| Formula | Symmetry | System | Theory | Remark | Result |
|---|---|---|---|---|---|
| Sn4Ge4SeSTe6 | P-1 | - | N12 | - | E_form -0.15 eV atom⁻¹ |
| monoclinic La₂Zn₂SiGe | C2/m, #12 | - | DFT-LDA | - | calculated E_gap 0.00 eV |
| orthorhombic Mg₃Y₂LuIr₂Au | Amm2, #38 | - | r2SCAN-L | doubtful: it includes the strain energy of another functional's geometry | mixing energy relative to Mg₃Y₃Ir₂Au and Mg₃Lu₃Ir₂Au in the P-62m structure 0.290 meV per atom |
| TiTaW4 | Cmmm | (100) surface, 8.9 Å film | DFT-LDA | - | workfunction 4.93 eV |
| Sc2TaV5Ru8 | I4/mmm | - | PET-OMat-S (machine-learned potential) | - | compression modulus 203 GPa |
| Sc3AuAl2 | P4/mmm | - | AM05 | doubtful: it includes the strain energy of another functional's geometry | E_form -0.56 eV atom⁻¹ |
| MoRu2Ni | Imm2 | (100) surface, 4.1 Å film | HSE06 hybrid DFT | - | workfunction 4.21 eV |
| tetragonal NbVB | I4/mmm, #139 | - | r2SCAN+SOC | - | DOS within ~0.4 eV of E_F 0.439 states/eV per atom |
| monoclinic YNi₄Cu₈ | C2/m, #12 | neutral copper vacancy (V(Cu)) (10-fold site), 26-atom cell, from the pure elements | r2SCAN meta-GGA | - | E_form 1.33 eV |
| cubic SrYPb₆ | Fm-3m, #225 | neutral strontium-on-lead antisite (Sr(Pb)), 32-atom cell, from the pure elements | HSE06 hybrid DFT | doubtful: it includes the strain energy of another functional's geometry | E_form -0.24 eV |
| orthorhombic GaBiO₄ (010) surface | Cmmm, #65 | 10.1 Å film | DFT (PBEsol) | - | electron affinity (EA) 7.50 eV |
| tetragonal Li₂AgPSe₄ | I-42m, #121 | - | M06-SX | - | lowest photon energy hν with α ≥ 10 μm⁻¹ 3.219 eV; reflectance at 589 nm 18.32 %; refractive index at 589 nm 2.496; extinction coefficient at 589 nm 0.000; refractive index at 193 nm 1.795; extinction coefficient at 193 nm 1.414 |
| tetragonal ScFe₄As₂ (100) surface | P4₂/mnm, #136 | 3.5 Å film | HSE06 hybrid DFT | - | calculated E_gap 0.00 eV |
| orthorhombic Cs₂PdS₂ (010) surface | Immm, #71 | 18.4 Å film | HSE12s | - | electron affinity (EA) 2.64 eV |
| BaPtTe | P63/mmc | neutral Ba vacancy, 24-atom cell | r2SCAN meta-GGA | - | mean outward relaxation of the nearest neighbours around the defect -0.003 Å; maximum displacement of a host atom from its unrelaxed position 0.075 Å |
| monoclinic Sc₂Al₃Ge₂ (100) surface | C2/m, #12 | 9.6 Å film | r2SCAN meta-GGA | - | DOS within ~0.2 eV of E_F 0.542 states/eV per atom |